Td-WSe2 | GFN1-xTB (tight binding) (remark: doubtful: it relaxed to a cell whose proportions differ from the given one's by over 8%) | E − E_2H: 3.79 meV/atom